Simulation summary

Crystal  Space group  System  Theory  Remark  Result
ZrFe4Al8  C2/m  -  PBEsol+DMFT  -  maximum long-time d-shell magnetic moment in the paramagnetic phase 0.950 Bohr magnetons; instantaneous d-shell moment (maximum over sites) 1.894 Bohr magnetons
MgNi4Sb  F-43m  Zn substituting for Mg, 1 in 4  PBEsol+DMFT  -  maximum long-time d-shell magnetic moment in the paramagnetic phase 0.142 Bohr magnetons; instantaneous d-shell moment (maximum over sites) 0.988 Bohr magnetons
Pd3AuSb8  R-3  (0001) surface, 7.5 Å film  PBEsol+DMFT  -  maximum long-time d-shell magnetic moment in the paramagnetic phase 0.014 Bohr magnetons; instantaneous d-shell moment (maximum over sites) 0.722 Bohr magnetons; quasiparticle mass enhancement factor m*/m_b 1.007
V6ZnHgN  I4/mmm  -  PBEsol+DMFT  -  maximum long-time d-shell magnetic moment in the paramagnetic phase 0.499 Bohr magnetons; instantaneous d-shell moment (maximum over sites) 1.996 Bohr magnetons; quasiparticle mass enhancement factor m*/m_b 1.520
FePt3  P4/mmm  W substituting for Pt (site 2 of 2), 1 in 24  PBEsol+DMFT  -  maximum long-time d-shell magnetic moment in the paramagnetic phase 2.827 Bohr magnetons; instantaneous d-shell moment (maximum over sites) 2.983 Bohr magnetons
Sc2V2Ge2N  I4/mmm  Ga replacing Ge, substituted fraction x = 1/10  PBEsol+DMFT  -  maximum long-time d-shell magnetic moment in the paramagnetic phase 0.417 Bohr magnetons; instantaneous d-shell moment (maximum over sites) 1.895 Bohr magnetons
FeNi6(10-11) surface  R-3  4.1 Å thick film  PBEsol+DMFT  -  maximum long-time d-shell magnetic moment in the paramagnetic phase 2.633 Bohr magnetons; instantaneous d-shell moment (maximum over sites) 2.807 Bohr magnetons
CoSb2O6(11-20) surface  P-31m  10.4 Å thick film  PBEsol+DMFT  not the ground state  maximum long-time d-shell magnetic moment in the paramagnetic phase 2.897 Bohr magnetons; instantaneous d-shell moment (maximum over sites) 2.917 Bohr magnetons
MnNi3Ga2  P-3m1  -  PBEsol+DMFT  -  maximum long-time d-shell magnetic moment in the paramagnetic phase 3.428 Bohr magnetons; instantaneous d-shell moment (maximum over sites) 3.600 Bohr magnetons
cubic BaFeO3  -  Ge replacing Fe, substituted fraction x = 1/7  PBEsol+DMFT  -  maximum long-time d-shell magnetic moment in the paramagnetic phase 3.819 Bohr magnetons; instantaneous d-shell moment (maximum over sites) 3.956 Bohr magnetons
RuRhPtAl3(0 1 0) surface  Amm2  4.2 Å thick film  PBEsol+DMFT  -  maximum long-time d-shell magnetic moment in the paramagnetic phase 0.189 Bohr magnetons; instantaneous d-shell moment (maximum over sites) 1.433 Bohr magnetons; quasiparticle mass enhancement factor m*/m_b 1.162
LaMnIn5  P4/mmm  Hg replacing In (12-fold site), substituted fraction x = 1/20  PBEsol+DMFT  -  maximum long-time d-shell magnetic moment in the paramagnetic phase 2.976 Bohr magnetons; instantaneous d-shell moment (maximum over sites) 3.241 Bohr magnetons
Cr4AuGeC2(11-20) surface  P-6m2  4.3 Å thick film  PBEsol+DMFT  -  maximum long-time d-shell magnetic moment in the paramagnetic phase 1.151 Bohr magnetons; instantaneous d-shell moment (maximum over sites) 2.259 Bohr magnetons; quasiparticle mass enhancement factor m*/m_b 1.891
1T-TaS2  P-3m1  Cr substituting for Ta, 25% Cr  PBEsol+DMFT  -  maximum long-time d-shell magnetic moment in the paramagnetic phase 2.767 Bohr magnetons; instantaneous d-shell moment (maximum over sites) 3.078 Bohr magnetons
tau-MnAl  P4/mmm  Sb replacing Mn, substituted fraction x = 1/16  PBEsol+DMFT  -  maximum long-time d-shell magnetic moment in the paramagnetic phase 2.884 Bohr magnetons; instantaneous d-shell moment (maximum over sites) 3.188 Bohr magnetons
BaLaCo2O5  P4/mmm  -  PBEsol+DMFT  -  maximum long-time d-shell magnetic moment in the paramagnetic phase 3.010 Bohr magnetons; instantaneous d-shell moment (maximum over sites) 3.085 Bohr magnetons
Fe2PdAl2B2  Cmmm  (100) surface, 5.8 Å film  PBEsol+DMFT  -  maximum long-time d-shell magnetic moment in the paramagnetic phase 1.205 Bohr magnetons; instantaneous d-shell moment (maximum over sites) 2.036 Bohr magnetons; quasiparticle mass enhancement factor m*/m_b 2.342
NbMoAl6  C2/m  -  PBEsol+DMFT  -  maximum long-time d-shell magnetic moment in the paramagnetic phase 0.397 Bohr magnetons; instantaneous d-shell moment (maximum over sites) 1.750 Bohr magnetons
Hf2TiN2  C2/m  -  PBEsol+DMFT  -  maximum long-time d-shell magnetic moment in the paramagnetic phase 0.090 Bohr magnetons; instantaneous d-shell moment (maximum over sites) 1.497 Bohr magnetons; quasiparticle mass enhancement factor m*/m_b 1.075
NiAlGe  F-43m  Co replacing Ni, substituted fraction x = 1/8  PBEsol+DMFT  -  maximum long-time d-shell magnetic moment in the paramagnetic phase 0.117 Bohr magnetons; instantaneous d-shell moment (maximum over sites) 1.318 Bohr magnetons
MgYCo4  F-43m  -  PBEsol+DMFT  -  maximum long-time d-shell magnetic moment in the paramagnetic phase 0.586 Bohr magnetons; instantaneous d-shell moment (maximum over sites) 1.527 Bohr magnetons; quasiparticle mass enhancement factor m*/m_b 2.045
Heusler FeCo2Ge  -  Pb replacing Ge, 12.5% Pb-doped  PBEsol+DMFT  -  maximum long-time d-shell magnetic moment in the paramagnetic phase 2.580 Bohr magnetons; instantaneous d-shell moment (maximum over sites) 2.763 Bohr magnetons
Ni2AgSi  P4/mmm  -  PBEsol+DMFT  -  maximum long-time d-shell magnetic moment in the paramagnetic phase 0.030 Bohr magnetons; instantaneous d-shell moment (maximum over sites) 0.952 Bohr magnetons; quasiparticle mass enhancement factor m*/m_b 1.183
Rh2Pt  P-3m1  -  PBEsol+DMFT  -  maximum long-time d-shell magnetic moment in the paramagnetic phase 0.176 Bohr magnetons; instantaneous d-shell moment (maximum over sites) 1.315 Bohr magnetons; quasiparticle mass enhancement factor m*/m_b 1.186
IrNi3Se8  P-3m1  sheet, 1 layer  PBEsol+DMFT  -  maximum long-time d-shell magnetic moment in the paramagnetic phase 0.032 Bohr magnetons; instantaneous d-shell moment (maximum over sites) 1.086 Bohr magnetons; quasiparticle mass enhancement factor m*/m_b 1.022
NaSr3RuO6  R-3c  neutral vacancy on the Na sublattice, supercell of 44 atoms  PBEsol+DMFT  not the ground state  maximum long-time d-shell magnetic moment in the paramagnetic phase 2.306 Bohr magnetons; instantaneous d-shell moment (maximum over sites) 2.641 Bohr magnetons
La3CoGa3Sn2  P-62m  -  PBEsol+DMFT  -  maximum long-time d-shell magnetic moment in the paramagnetic phase 0.333 Bohr magnetons; instantaneous d-shell moment (maximum over sites) 1.494 Bohr magnetons; quasiparticle mass enhancement factor m*/m_b 1.254
Ti6Sn2O  Fm-3m  -  PBEsol+DMFT  -  maximum long-time d-shell magnetic moment in the paramagnetic phase 0.340 Bohr magnetons; instantaneous d-shell moment (maximum over sites) 1.684 Bohr magnetons
Co2GaGe  Fm-3m  (110) surface, 4.0 Å film  PBEsol+DMFT  -  maximum long-time d-shell magnetic moment in the paramagnetic phase 0.535 Bohr magnetons; instantaneous d-shell moment (maximum over sites) 1.473 Bohr magnetons; quasiparticle mass enhancement factor m*/m_b 2.001
LiFeTi2O6  R3  -  PBEsol+DMFT  not the ground state  maximum long-time d-shell magnetic moment in the paramagnetic phase 4.665 Bohr magnetons; instantaneous d-shell moment (maximum over sites) 4.699 Bohr magnetons
Fe2Ir3(0001) surface  R-3m  10.6 Å thick film  PBEsol+DMFT  -  maximum long-time d-shell magnetic moment in the paramagnetic phase 2.001 Bohr magnetons; instantaneous d-shell moment (maximum over sites) 2.503 Bohr magnetons
Ba3TiFe2O9  P-3m1  neutral vacancy on the Fe sublattice, supercell of 30 atoms  PBEsol+DMFT  -  maximum long-time d-shell magnetic moment in the paramagnetic phase 2.943 Bohr magnetons; instantaneous d-shell moment (maximum over sites) 3.202 Bohr magnetons